First-principles data

an As vacancy near the interface of pseudomorphic In0.5Al0.5As on In0.5Ga0.5As(001), 8.1 Å into the In0.5Al0.5As from interface 2, at a site bonded to 2 Al + 2 In / HSE06 (remark: one site in one model; one charge is only metastable; this method missed its lab check) / thermodynamic charge transition level ε(+1/-1) referenced to the In0.5Al0.5As valence band maximum: 0.97 eV / Ec − E(+1/-1), In0.5Al0.5As: 0.36 eV / thermodynamic charge transition level ε(0/-1) referenced to the In0.5Ga0.5As valence band maximum: 0.66 eV / Ec − E(0/-1), In0.5Ga0.5As: -0.14 eV / thermodynamic charge transition level ε(0/-1) referenced to the In0.5Al0.5As valence band maximum: 0.88 eV / Ec − E(0/-1), In0.5Al0.5As: 0.45 eV